Computed values

| Compound | Case | Method | Remark | Energy of the transition state relative to the neutral dangling bond alone and H2O in the gas [eV] | Energy of the final state relative to the neutral dangling bond alone and H2O in the gas [eV] |
|---|---|---|---|---|---|
| a Ge dangling bond (backed by two Ge and one Si) near the interface of SiO2 on relaxed Si0.25Ge0.75(001) | 0.5 Å into the Si0.25Ge0.75 from interface 2, total charge 0, reaction: Ge• + H2O → Ge-OH + H | r²SCAN | one path at one site in one model; the bonds that change differ from those named; the released atom ends up bonded, not free; may include a change elsewhere in the stack; not checked against measurements | 0.83 | 0.05 |